DFT results

With r2SCAN+rVV10, we obtain for the reaction Si-N + HCl → Si-Cl + H-N of one molecule with one Si-N bond in hydrogenated amorphous silicon carbonitride (SiCN:H) with 21% H (modelled as Si46N32C26H28) (at one 1.79 Å bond picked for a low product, with the attacked Si bonded to 1 H and 3 N, and the leaving N to 3 Si at angles of 89° and 120° to the bond, before the molecule comes) (remark: the glass is a bond-switching model) a Bader charge on the attacked Si atom of 2.97 e and a net atomic charge of the leaving N from Bader analysis of -2.31 e.
With r2SCAN+rVV10, we obtain for the reaction Si-CH3 + H2S → Si-SH + CH4 of one molecule with one Si-CH3 bond in organosilicate glass (SiCOH) with one methyl group to three Si (modelled as Si30C10O55H30) (at one 1.83 Å bond picked as typical, with the attacked Si bonded to 3 O and 1 C, and the leaving C to 3 H and 1 Si at angles of 110°, 111° and 112° to the bond, before the molecule comes) (remark: the glass is a bond-switching model) a Bader charge on the attacked Si atom of 3.14 e and a net atomic charge of the leaving C from Bader analysis of -0.79 e.